DFT results

1. bixbyite Y2O3, O self-interstitial, charge +2, C1 symmetry, local vibrational mode: the 2nd highest of 2, an asymmetric O-O-O stretch: HSE06 at r²SCAN's lattice (remark: its lab check passed, but had no case like this) ω_harm 854 cm-1
2. Ti diffusion along the Σ19 (331)[1-10] symmetric tilt grain boundary in fcc Al: r²SCAN (remark: this method missed its lab check) migration energy of the Ti–vacancy pair on Al sites along [1-10] 1.18 eV, migration energy of the Ti–vacancy pair on Al sites along [11-6] 1.49 eV, migration energy of the Ti interstitial or interstitialcy along [1-10] 0.96 eV, migration energy of the Ti interstitial or interstitialcy along [11-6] 1.34 eV
3. alpha-Al2O3 [R-3c], Hf substituting for Al complexed with Mg substituting for Al, charge -1, spin 1/2, about C3 symmetry, nucleus: Al with 6 O at 1.85 to 1.98 Å, 5.07 Å from the atom with the most spin, mean of 3 alike: HSE ²⁷Al CQ 2.44 MHz, quadrupolar asymmetry parameter ηQ 0.12, spin-up minus spin-down electron count in the atom's Voronoi cell 0.001 electrons
4. diffusion of the pair of substitutional P and a vacancy on Rh sites along the Σ5 (310)[001] symmetric tilt grain boundary in CsCl-type RhAl: r²SCAN (remark: not checked against measurements; a path might leave an antisite behind) migration barrier along [1-30] 4.47 eV, minimum migration barrier over directions, relative to the bulk value -1.50 eV, migration barrier in the easiest direction minus the bulk's, plus the segregation energy -4.38 eV
5. Al2SbAs [P-4m2], interstitial Fe, an ordered alloy: HSE (remark: a lower state may be missing; a further charge may be stable; this method missed its lab check) highest stable charge q 1 e, lowest value of q among the stable charge states 0.00 e
6. orthorhombic RhSi [Pnma], Mn impurity, rich limits from the elemental reference phases or the onset of spontaneous vacancy formation, neglecting secondary compound phases: RPBE on r²SCAN geometries (remark: the same calculation in r2SCAN missed its lab check; this route is in doubt) equilibrium activation energy Q for diffusion via Rh vacancies in the Rh-rich limit, measured from its lowest-energy site 5.72 eV, Si-rich equilibrium activation enthalpy of diffusion via V_Rh, with its most stable site as the zero of energy 3.59 eV
7. α-cristobalite SiO2(101) with 4.9 single silanols per nm², gain peak (mostly the bend of OH bonded to Si and Zn) in the infrared difference spectrum (after less before, reacting groups only, field normal to the surface, 20 cm-1 line width) of the step Zn-O-H* + Hf(NMe2)4 → Zn-O-Hf(NMe2)3* + HNMe2 (earlier: ZnMe2 binds at O-H and loses Me as CH4, then H2O replaces the grafted group's Me with OH, releasing CH4), 1.6 nm² cell: r²SCAN+rVV10 (remark: such values missed their lab check in r2SCAN+rVV10; the product may have lower forms) harmonic vibrational wavenumber ν̃ 1053 cm-1
8. amorphous Ga-Zn mixed oxide with a molar Ga-to-Zn ratio of 1:1, O atom (bonded to 2 Ga and 1 Zn; 2.79 Å from the defect) at an O vacancy (charge 0; the missing O was bonded to 1 Ga and 2 Zn; nearest metals Ga at 1.4 Å, Zn at 1.5 Å, Zn at 1.8 Å, Ga at 3.3 Å and Ga at 3.4 Å): r²SCAN (remark: such values missed their lab check; a learned potential made the glass) ¹⁷O NMR quadrupolar coupling parameter C_Q 3.06 MHz, ηQ 0.07
9. CH3O* → CH3* + O* on Si-terminated HfSi(210) (b < c < a): harmonic transition-state theory on optB88-vdW//rev-vdW-DF2 (remark: the same calculation in rev-vdW-DF2 missed its lab check on barriers; a structure isn't fully relaxed) log₁₀ of the forward rate constant kf (s⁻¹) at 200 °C -0.5, log₁₀ of the forward rate constant kf (s⁻¹) at 300 °C 1.8, log₁₀ of the forward rate constant kf (s⁻¹) at 400 °C 3.4, log10 of the site-normalized backward rate constant in s⁻¹ at unit coverages, 300 °C -4.7
10. hexagonal MoP [P-6m2], nitrogen trapped by the molybdenum vacancy: RPBE on rescaled r²SCAN geometries (remark: not checked against measurements) log₁₀ cv for 50% N trapping at 100 °C (cv in vacancies per host atom) -13.1, log₁₀ cv for 50% N trapping at 400 °C (cv in vacancies per host atom) -7.5, log₁₀ cv for 50% N trapping at 800 °C (cv in vacancies per host atom) -4.9
11. β-PbF2 (111) facet, reaction PbI* + F* + SiI4(g) → PbI2* + SiFI3(g) at a top Pb atom (originally bonded to 7 F), surface area of 1.35 nm² per cell: RPBE//r²SCAN+rVV10 (remark: not checked against measurements; may include a rearrangement of the surface) reaction energy of the ligand's uptake -0.82 eV
12. a bilayer of BiTeBr (Te-Bi-Br from the bottom) sliding from AbC AcB to AbC BaC stacking, sites lettered from the bottom, anions in capitals: r²SCAN+rVV10 (remark: not checked against measurements) magnitude of the electrostatic potential step across a lone BiTeBr layer on this lattice 0.798 V, change in the electrostatic potential step (top vacuum minus bottom vacuum) 0.6 mV, switchable vertical polarization in 2D (half the absolute difference in areal dipole density between the two states) 0.002 pC/m, E_bind in the AbC BaC configuration 13.21 meV/Å², sliding energy barrier from AbC BaC stacking 21.50 meV per unit cell, sliding barrier normalized by interface area, out of AbC BaC stacking 1.358 meV/Å²
13. OH- and H-passivated Si(100)-2×1 (one of each per dimer, OH lining one side of the row and H the other), C atom (in a molecule with no bond to the surface; bonded to 2 H, C and S) of intact adsorbed HexSH, areal coverage of 0.85 per square nanometer: r²SCAN ΔSCF on r²SCAN+rVV10 geometries (remark: its lab check passed, but had no case like this; the surface is metastable, as it has a lower form) BE(C 1s) relative to E_vac of the surface prior to adsorption (single-line experimental calibration) 290.17 eV
14. interstitial Al in amorphous La2Hf2O7, q = +3, average of the lowest-energy sites of the cells: r²SCAN (remark: a learned potential made the glass) net atomic charge of Al from Bader analysis 2.55 e, total magnetic moment 0.0 μ_B
15. rhombohedral Bi2Te3 [R-3m], interstitial K: r²SCAN+rVV10 net atomic charge of K from Bader analysis, defect charge state +1 0.70 e
16. amorphous In-Ga mixed oxide with a molar In-to-Ga ratio of 1:1, In atom (bonded to 5 O; 3.96 Å from the defect) at interstitial H (charge -1; as H on metal; nearest metals In at 1.8 Å, Ga at 2.9 Å, Ga at 3.0 Å, Ga at 3.2 Å and Ga at 3.3 Å): r²SCAN (remark: such values missed their lab check, which had only other elements; a learned potential made the glass; usually not the lowest form at this charge) C_Q(¹¹⁵In) 304 MHz, ηQ 0.74